Al₄CdZnO₈ (F-43m) by HSE06@PBE → calculated band gap 4.75 eV
zinc-blende GaN (F-43m), (110) surface, 6.3 Å film by PBE0@PBE → ionization potential 7.01 eV [experiment: GaN (P63mc): ionisation energy 7.5 eV (p-type; sum of electron affinity and band gap)]
V₂CO (R-3m) by SevenNet-l3i5 (machine-learned potential) → lowest optical phonon at the zone centre (negative if imaginary) 240.4 cm⁻¹
HfTi2N3 (Immm) by r2SCAN → density of states within about 0.4 eV of the Fermi level 0.406 states/eV per atom
IrTiSi₂ (Pmc2₁) by PBEsol → lattice constant a 3.821 Å, lattice constant b 4.641 Å, lattice constant c 6.275 Å, density 8.841 g/cm³, mean distance to the nearest neighbour 2.392 Å, shortest distance between two atoms 2.387 Å
NiAs2, (111) film, about 10 Å thick by WC → density of states within about 0.2 eV of the Fermi level 0.435 states/eV per atom
RuTiO₃ (R3c) by PBEsol → volume 10.0 Å³/atom
Co₇Zr₄Ge₆ (Im-3m), Hf atom occupying a Zr lattice site, 1 in 8 by PBE → lattice constant a 7.877 Å, mean distance from the doped site to its 12 nearest neighbours 2.804 Å, change in volume per atom -0.165 %
ZrHfC₂ (R-3m), neutral C-site vacancy, 28-atom cell by PBE → mean outward shift of the defect site's first shell of neighbours 0.087 Å, largest shift of a host atom 0.088 Å
hcp Al (P6₃/mmc), neutral H interstitial, 48-atom cell, from the pure elements by r2SCAN (remark: doubtful: it includes the strain energy of another functional's geometry) → formation energy 0.79 eV
NiCu2 (Immm) by PBEsol → density of states within about 0.2 eV of the Fermi level 0.582 states/eV per atom, mean Fermi velocity 4.561 10⁵ m/s
AuNi₂Ir (Pmmm) by PET-OMat-S (machine-learned potential) → volume 13.5 Å³/atom
Zn₅S₄Se (R3m), (11-20)-oriented surface, 7.8 Å film by Stillinger-Weber (force field) → surface energy 1.13 J/m2
Si₃C₂Sn (Cmc2₁) by LDA → formation energy 0.34 eV/atom
CdZnP₂O₆ (R3) by PBE+D3(BJ) → formation energy -1.45 eV/atom
GaAlIn₂PAs₃ (Pmm2) by PBEsol → mean distance from Al to its 4 nearest neighbours 2.467 Å